Calculated properties

[r2SCAN+rVV10] clean Mo(110), surface Mo atom (bonded to 10 Mo, and to 2 C and Pt of the adsorbate; 0.1 Å above the adsorbate-free surface's top heavy atom) beside intact adsorbed Pt(MeCp)Me3, coverage 0.89 per nm² (remark: partly dissociated, with a bond stretched by over 18%): shortest bond length Mo-Mo = 2.69 Å, longest bond length Mo-Mo = 3.32 Å, shortest bond length Mo-C (to the adsorbate) = 2.30 Å, longest bond length Mo-C (to the adsorbate) = 2.53 Å, bond length Mo-Pt (to the adsorbate) = 2.75 Å